crystal	system	functional	Ni–Ni separation of the most stretched neighbour pair at the critical strain (peak stress) [Å]	radius of the largest void at peak stress, measured to the nearest nucleus [Å]	largest shear offset between neighbouring atoms at the highest stress [Å]
Σ5 (310)[001] symmetric tilt grain boundary in CsCl-type NiAl	pulled along its normal at 0 K with the lateral lattice held, 112-site bicrystal 5.7 Å across at its narrowest with boundaries 13 Å apart, 450 eV cutoff, strain counted from the clean bicrystal's length	r²SCAN	3.12	2.3	0.3